With r2SCAN+rVV10, we obtain for tetragonal TiSrBaO$_4$ (I4mm) a change of the mean refractive index with pressure of 1.93 10⁻³ per GPa, a largest stress-optic coefficient of 5.29 per TPa, a largest acousto-optic figure of merit for longitudinal sound of 1.89 10⁻¹⁵ s³/kg and a largest Brillouin figure n⁷p²/ρv of 75.0 10⁻⁹ m² s/kg.

Calculations on tetragonal Sr$_2$H$_2$Se (I4/mmm) with r2SCAN yield a change of the mean refractive index with pressure of 7.36 10⁻³ per GPa, a largest stress-optic coefficient of 3.64 per TPa, a largest acousto-optic figure of merit for longitudinal sound of 3.00 10⁻¹⁵ s³/kg and a largest Brillouin figure n⁷p²/ρv of 118.9 10⁻⁹ m² s/kg.